Calculated properties

C–O cleavage step CO(a) → C(a) + O(a) on the Ru(10-15) facet precovered by CO at a surface density of 8.9 per nm², lateral cell area: 1.35 nm² by harmonic transition-state theory on rev-vdW-DF2 (remark: this method missed its lab check on clean surfaces' barriers; the layer rearranges into a higher form than its reference, and a lower one may exist; the search may have missed a lower arrangement of the layer; any barrier to entering the layer is left out) -> log10 of the reaction probability per collision from the gas (300 °C, if the layer doesn't block it) 0.0
the reaction Mo(CH2CHCH2)Cp(CO)2* → Mo(CH2CHCH)Cp(CO)2* + H* on Mo(110) precovered with 2.9 CH2CHCH2 per nm², 1.75 nm² cell by harmonic transition-state theory on optB88-vdW//rev-vdW-DF2 (remark: the same calculation in rev-vdW-DF2 missed its lab check on clean surfaces' barriers; the layer rearranges into a higher form than its reference, and a lower one may exist; the search may have missed a lower arrangement of the layer; only an estimate, as no saddle converged; may be too fast, as any rise to the separated fragments isn't counted) -> log10 of the reaction probability per collision from the gas (300 °C, if the layer doesn't block it) 0.0
reaction Rh(acac)3* → Rh(CH3C(O)CHC(CH2)O)(acac)2* + H* on Rh(111) precovered with 7.6 H per nm², 1.57 nm² cell, acac: acetylacetonate by harmonic transition-state theory on r²SCAN+rVV10//rev-vdW-DF2 (remark: the same calculation in rev-vdW-DF2 missed its lab check on clean surfaces' barriers; any barrier to entering the layer is left out; the slab's lower magnetic state isn't used; may be too fast, as any rise to the separated fragments isn't counted) -> log10 of the reaction probability per collision from the gas (300 °C, if the layer doesn't block it) 0.0